First-principles data

polar orthorhombic (Pca21) ZrO2 with Ge on 6.25% of the cation sites and Sn on 6.25% of the cation sites, stress-free, one quasi-random Zr28Ge2Sn2O64 cell, lowest unconstrained path found for polarization reversal in 32 formula units / r²SCAN+rVV10 (remark: not checked against measurements; the path passes a structure below both polar states) / ΔE$_{sw}$ (switching barrier): 2.0 meV per formula unit
clean buckled-dimer Ge(100)-p(2×2), reaction Ti(NMe2)3* → Ti(NMe2)2* + NMe2* (further dissociation; following Ti(NMe2)4 → Ti(NMe2)3* + NMe2*; the grafted Ti is bonded to one Ge of the surface), 1.28 nm² surface cell / transition-state theory on r²SCAN+rVV10 (remark: not checked against measurements; the reference surface isn't in its lowest form) / log10(k/s⁻¹) at 100 °C: -27.6 / log10(k/s⁻¹) at 200 °C: -19.0 / log10(k/s⁻¹) at 300 °C: -13.4 / log10(k/s⁻¹) at 400 °C: -9.5
the reaction CH3CH2CH2CH2* → CH3CH2CH2CH* + H* on Al/Cu-terminated θ-CuAl2(101) / rev-vdW-DF2 / transition-state C–H bond length for the bond being broken: 1.92 Å / ν$_{imag}$ of the transition state (magnitude, slab frozen): 863 cm⁻¹ / net QTAIM charge on the adsorbate in the transition state: -1.01 e / zero-point energy contribution to the forward activation barrier: -0.16 eV
GaAs(110), with one OH on each top Ga and one H on each top As, In atom (in C2H6In; bonded to 2 C, and to 2 O of the surface) of the adsorbed product of the step O-H* + InMe3 → O-InMe2* + CH4, coverage 0.74 per nm² / HSE06 ΔSCF on r²SCAN+rVV10 geometries (remark: not checked against measurements; the surface is metastable, as it has a lower form; the product may have lower forms) / BE(In 3d5/2) − BE(In 3d5/2, In bonded to 3 C in gaseous InMe3): -1.64 eV
amorphous In-Ga-Zn oxide (In:Ga:Zn = 5:1:6), Ga atom (bonded to 5 O; to 4 O without the defect; 3.48 Å from the defect) at an O vacancy (charge 0; the missing O was bonded to 4 Zn; nearest metals Zn at 1.6 Å, Zn at 1.6 Å, Zn at 1.7 Å, Zn at 2.1 Å and Ga at 3.5 Å) / LAK on r²SCAN geometries (remark: such values missed their lab check; a learned potential made the glass; the sign means little, as η is near 1) / C_Q(⁷¹Ga): 13.7 MHz
Ga-Zn-O in the amorphous phase (Ga:Zn at. ratio 5:1), O atom (bonded to 3 Ga; to 4 Ga without the defect; 3.94 Å from the defect) at two interstitial H from a split H2 (charge 0; as one H on metal and a hydroxyl; the metals nearest to either H are Ga at 1.6 Å, Ga at 2.4 Å, Ga at 2.5 Å, Zn at 2.8 Å and Ga at 3.0 Å) / LAK on r²SCAN geometries (remark: such values missed their lab check; a learned potential made the glass) / nuclear quadrupole coupling constant C_Q of ¹⁷O: 4.01 MHz
clean NiO(100) surface, ligand transfer O* + SF4 → O-SF3* + F*, which hands F to a top Ni atom (originally bonded to 5 O), 1.38 nm² surface cell / transition-state theory on rev-vdW-DF2//r²SCAN+rVV10 (remark: not checked against measurements; a lower path may exist) / base-10 logarithm of the forward rate per unoccupied site in s⁻¹, from the gas at 1 Torr, 150 °C: 4.7 / base-10 logarithm of the forward rate per unoccupied site in s⁻¹, from the gas at 1 Torr, 250 °C: 3.9 / base-10 logarithm of the forward rate per unoccupied site in s⁻¹, from the gas at 1 Torr, 350 °C: 3.4 / lg(k/s⁻¹) at 150 °C, reactant already adsorbed: 7.8 / lg(k/s⁻¹) at 250 °C, reactant already adsorbed: 8.8 / lg(k/s⁻¹) at 350 °C, reactant already adsorbed: 9.4
C-type Y$_2$O$_3$, complex of an oxygen vacancy and oxygen-site nitrogen, charge +1, C1 symmetry, local vibrational mode: the only one, mainly a stretch of Y-N / RPBE at r²SCAN's lattice (remark: its lab check passed, but had no case like this) / harmonic frequency ω: 667 cm⁻¹
elementary step *CH$_3$CH(CH$_3$)NC(CH$_2$)NCH(CH$_2$)CH$_2$ → *CH$_3$C(CH$_3$)NC(CH$_2$)NCH(CH$_2$)CH$_2$ + *H on the Ni/Si-terminated (010) facet of NiSi in the cell setting with b < a < c / rev-vdW-DF2 (remark: this method missed its lab check) / forward barrier E$_a$,fwd, referenced to the adsorbed reactant: 1.01 eV
ZrSSe/ZrS$_2$ van der Waals bilayer midway between AbC AbC and AbC BcA stacking, upper ZrSSe layer with S facing ZrS$_2$, Se facing vacuum and Zr in between, stacking sequence read from the bottom up, capital letters denote anions, lattice-matched by strain / LDA (remark: not checked against measurements) / energy difference ΔE from the AbC AbC configuration: 31.98 meV per unit cell / interlayer distance between facing atomic planes: 2.937 Å / change in electrostatic potential from the bottom vacuum to the top vacuum: -41.8 mV
In-Zn-O in the amorphous phase (In:Zn at. ratio 1:2), Zn atom (with a share of the trapped electrons; neighbours O at 1.87, 2.04 and 2.07 Å; nearest metal Zn at 2.41 Å; 1.91 Å from the defect) at an O vacancy with one H 2.9 Å away (charge -1; as H on metal; the missing O was bonded to 1 In and 3 Zn; the metals nearest to the vacant site are Zn at 1.5 Å, Zn at 1.6 Å, Zn at 1.9 Å, In at 2.7 Å and In at 2.9 Å) / r²SCAN (remark: such values missed their lab check; a learned potential made the glass; metals trap two of the electrons, and in HSE06 such forms are almost never as stable as charge +1) / electric quadrupole interaction constant C_Q(⁶⁷Zn): -24.2 MHz / quadrupolar asymmetry parameter η$_Q$: 0.63
Al(CH3)3 adsorbed on Ru(10-15) precovered with 2.4 Me-amd per nm², 1.69 nm² cell, Me-amd: N,N'-dimethylacetamidinate / rev-vdW-DF2 (remark: this method missed its lab check on clean surfaces; an adsorbed state may be short-lived; it may split as it lands) / energy of adsorption (negative = exothermic): -2.05 eV
outward diffusion of B at the Cu(110) surface, 1.8 B atoms/nm², from its most stable site up to 2.15 Å deep to that on the surface / BEEF-vdW on rescaled rev-vdW-DF2 geometries (remark: not checked against measurements; a host atom moved far off its site; the saddle leads to a state with a displaced host atom) / zero-point-exclusive overall barrier height: 0.27 eV
second intermediate in the aqueous cleavage of the Si-N bond of Si(NH2)(OH)2-NH2 (a cluster model of silicon nitride) by OH⁻ with N(CH3)4⁺, 3 further explicit waters, etchant at 1 mol/L, its parts already together, associative path; at this point: adduct / B3LYP-D4/C-PCM / d(Si–N) for the bond to the leaving group: 1.726 Å
AlEt3 adsorbed on fluorinated β-Ga2O3(010), with 2.9 terminal F and 8.7 bridging F per nm², coverage 0.73 per nm², reacted: split into AlC2H5 (on F) and 2 × C2H5 (on Ga), 2 Al-C bonds opened / ωB97M-V//r²SCAN+rVV10 (remark: not checked against measurements; counts from the monomer, though the vapour can be largely dimers; the surface is metastable, as it has a lower form; other products may be lower) / ΔE$_{ads}$, reactive, from the gas phase (exothermic < 0): -4.23 eV
bare rutile TiO2(110), reaction MeOH → OMe* + H* (dissociative adsorption), 1.15 nm² cell / HSE06-D3(BJ)//r²SCAN+rVV10 (remark: r2SCAN+rVV10 missed its lab check on barriers; sensitive to the slab's thickness) / surface reaction barrier from the adsorbed reactant, E$_{act}$: 0.21 eV / saddle-point energy relative to the separated reactants: -1.12 eV / E$_a$,rev: 0.41 eV
rhombohedral AlLaO$_3$ (No. 167), aluminum-site manganese, M$_{tot}$ = 4 μ_B at q = 0, M$_{tot}$ = 5 μ_B at q = -1 / HISS (remark: such barriers missed their lab check, and real ones can be far lower) / classical barrier for electron capture at charge state 0 (configuration-coordinate diagram): 0.05 eV / Marcus barrier height for electron trapping at the defect with charge 0: 0.07 eV / non-radiative hole-capture barrier by Marcus theory, starting from charge state -1: 0.88 eV
the transition state of the gas-phase oxidative addition Pt(acac)2 + CH4 → PtH(acac)2(CH3), singlet path, step 2 of 2; acac: acetylacetonate / ωB97X-D3(BJ) / d(C–H) for the bond broken by the reaction: 1.40 Å / C–H Mayer BO (bond cleaved in the reaction): 0.44 / Pt-C internuclear distance for the bond formed in going from reactants to products: 2.14 Å / Mayer bond order (MBO) of the Pt–C bond created during the reaction: 0.62 / Pt-H internuclear distance for the bond formed in going from reactants to products: 1.59 Å / Mayer bond order (MBO) of the Pt–H bond created during the reaction: 0.60
gas-phase dissociative electron attachment e⁻ + SbCl2(OSiMe3) → SbCl2 + OSiMe3⁻ / B2GP-PLYP-D3(BJ)//ωB97X-D3(BJ) (remark: not checked against measurements) / reaction threshold energy from thermochemistry at 0 K: 1.01 eV
β-Si3N4(10-10) with 4.5 NH2 and 4.5 NH per nm², O atom (in CHO2; bonded to C, and to Si of the surface) of the adsorbed product of the step NH2* + HCOOH → O2CH* + NH3, coverage 0.76 per nm² / PBEsol ΔSCF on r²SCAN+rVV10 geometries (remark: its lab check passed, but had no case like this; the product may have lower forms) / E$_B$(O 1s) (adsorbate-free surface E$_{vac}$ = 0, calibrated to one experimental line): 537.21 eV
AlEt3 adsorbed on W(110), with half a layer of O in threefold hollows (2×1), coverage 0.88 per nm², intact / r²SCAN+rVV10 (remark: at best metastable, as a reacted form is lower in r2SCAN+rVV10) / net QTAIM charge of the adsorbate: 0.23 e / adsorbate-induced work function change: -0.31 eV
Ga-Zn-O in the amorphous phase (Ga:Zn at. ratio 2:1), H atom (of a hydroxyl; nearest O at 0.968 and 2.18 Å; its O has Zn at 1.98 Å (which has 4 O), Ga at 2.03 Å (5 O)) at interstitial H (charge +1; as a hydroxyl; nearest metals Zn at 2.3 Å, Ga at 2.4 Å, Zn at 2.8 Å, Ga at 3.0 Å and Ga at 3.1 Å) / HSE06 on r²SCAN geometries (remark: such values missed their lab check, which had only other elements; a learned potential made the glass) / electric quadrupole coupling constant C_Q of the ²H nucleus: 0.295 MHz / quadrupolar asymmetry parameter η$_Q$: 0.04
a-Al$_2$O$_3$/bixbyite In$_2$O$_3$(001), O atom (bonded to 3 Al at 1.73 to 1.90 Å; 2.2 Å from the defect's centre; 2.4 Å into the amorphous Al2O3 from the interface) at an O vacancy (charge 0; 1.9 Å into the amorphous Al2O3 from the interface) in a stack / PBEsol ΔSCF on HSE06 geometries (remark: atoms' shifts narrowly missed their lab check; one small model of the interface) / ΔE$_B$(O 1s) relative to the same atom in the defect-free system: -0.12 eV / O 1s binding-energy shift excluding final-state screening, vs. the same atom with no defect: 0.24 eV / core-hole screening contribution to the O 1s shift with respect to the same atom in the absence of the defect: -0.36 eV
dissociation of SiCl$_4$* into SiCl$_3$* and Cl* on the Si-terminated NiSi$_2$(111) surface precovered with 13.0 Si atoms/nm², surface cell area 1.15 nm² / RPBE//rev-vdW-DF2 (remark: the saddle is mainly another motion than the bond's breaking; the reactant is unbound in this method, so this means little) / forward barrier E$_a$,fwd, referenced to the adsorbed reactant: 0.84 eV
N vacancy at the 180° domain wall on (11-20) in wurtzite GaN, a-plane (armchair) inversion domain boundary, q = +1, one defect in every 114 Å² of boundary, no bowing during motion / r²SCAN+rVV10 (remark: not checked against measurements; uncorrected for its images' field, which can attract the wall) / E$_b$ (wall step through the defect, easier direction): 1.971 eV / E$_a$ for the wall step through the defect, harder direction: 1.971 eV / maximum cumulative energy rise as the domain wall passes the defect, easier direction: 2.573 eV / overall DW propagation barrier across the defect site (harder direction): 2.573 eV
Si–N bond scission by aqueous HF/H$_3$PO$_4$ in the SiN_x model cluster Si(NH$_2$)(OH)$_2$-NHSiH$_3$, associative route in 1 M pre-associated etchant with 3 extra explicit solvent waters / LC-ωPBE-D3(BJ)/SMD//B3LYP-D4 (remark: this method missed its lab check; probably overstates the barrier, as another protonated group would leave first; ωB97M-V's Si-N barriers are far below those from measured etch rates) / Gibbs free energy barrier at 25 °C (largest rise from the reactants or any preceding minimum): 61.3 kJ/mol / log₁₀(k$_{TST}$/s⁻¹) per bond (25 °C, [preassociated etchant] = 1 M): 2.1
near-interface V_Ga at Al$_2$SiO$_5$/GaN(0001), depth 3.5 Å in the GaN, Ga-polar (0001) face against Al$_2$SiO$_5$, interface 1 / r²SCAN (remark: one site in one model; a metastable level in HSE06; includes a wider rearrangement of the stack; the same calculation in HSE06 missed its lab check) / trap energy E$_T$ − E$_V$ for the +1/0 transition, with respect to the GaN valence band: 1.28 eV
one Sc dopant atom occupying a lattice site in the surface plane of FM Co(0001) / RPBE on rescaled rev-vdW-DF2 geometries (remark: the same calculation in rev-vdW-DF2 missed its lab check on pure metals) / E$_{sub}$ (Sc from Sc(s), Co to FM Co(s)): -0.91 eV / seg. energy (ref. like site at depth 4.0 Å, negative favors this site): -1.15 eV
m-HfO$_2$, hafnium-site iridium / r²SCAN / distance between Ir and its nearest neighbor O in the -5 charge state: 1.95 Å / Ir displacement from the ideal lattice site, charge state -5: 1.41 Å
SiO$_2$ (amorphous) with 2.1 × 10¹⁴ OSiMe3/cm² and 2.1 × 10¹⁴ OH/cm², etch step (*O)3Si(OSi(CH3)3) + HF(g) + HF(g) → (*O)2SiF(OSi(CH3)3) + *OH + HF(g) (HF breaking the Si-O back bond, with a second HF as the proton's relay), initial d(Si-O) = 1.60, 1.60, 1.66, 1.66 Å at the reacting Si, 1.66 Å bond broken, cell area 1.45 nm² / r²SCAN+rVV10 (remark: one patch of a glass that a learned potential made; one site of one small amorphous model; the reference surface relaxed to a lower form) / Hirshfeld charge of the reacting O in the TS: -0.20 e / highest occupied energy level of the slab relative to vacuum after the reaction step and removal of any gaseous product: -6.88 eV / lowest unoccupied energy level of the slab relative to vacuum after the reaction step and removal of any gaseous product: -1.06 eV / outward dipole difference per cell, μ$_{final}$ − μ$_{initial}$, between the surfaces after and before the step, with any gaseous product desorbed: 0.16 e Å
the gas-phase protolysis MoH(O)2Br + H2 → MoH2(O)2 + HBr / ωB97M-V//ωB97X-D3(BJ) (remark: this method missed its lab check on transition metals' reaction enthalpies) / heat of reaction ΔH at 298 K: 136.2 kJ/mol / ΔG$_{rxn}$ (100 °C, 1 bar): 130.0 kJ/mol / ΔG$_{rxn}$ (200 °C, 1 bar): 128.6 kJ/mol / ΔG$_{rxn}$ (300 °C, 1 bar): 127.5 kJ/mol / ΔG$_{rxn}$ (400 °C, 1 bar): 126.5 kJ/mol
gaseous SiHBr3, name: tribromosilane / G0W0@ωB97X-D3(BJ)//ωB97X-D3(BJ) (remark: not checked against measurements) / electron binding energy of occupied level 7, numbered downward from the highest with degenerate levels taken together: 24.4 eV / electron binding energy of occupied level 8, numbered downward from the highest with degenerate levels taken together: 25.5 eV